First-principles data

DFT-HSE06 predicts that Na2USiO6 (I41/acd) has a calculated least direct gap of 4.06 eV, a calculated band gap with spin-orbit coupling of 3.81 eV and a calculated least direct gap with spin-orbit coupling of 3.81 eV. r2SCAN+rVV10 gives Na₃Br₂Cl (Immm) a mean electron effective mass of 0.35 m_e. DFT-r2SCAN predicts that VPd12Zn3 (P4/mmm) has a volume of 14.5 Å³/atom. DFT-r2SCAN gives Co4GeB (Pnma) a net magnetic moment of 0.00 μB/atom.